First-principles data

We ran PBEsol on the CoEuO3(001) surface [Pnma, no. 62] (10.5 Å thick layer) and found that its average nearest-neighbour interatomic distance is 1.953 Å, its film thickness measured between the outermost atomic centers is 9.818 Å and its closest atom–atom distance is 1.806 Å.
When the LaMg2Pt2(100) surface [I4/mmm, no. 139] (4.1 Å thick layer) is calculated with r2SCAN, the average nearest-neighbour interatomic distance is 2.671 Å, the film thickness measured between the outermost atomic centers is 2.215 Å and the closest atom–atom distance is 2.619 Å.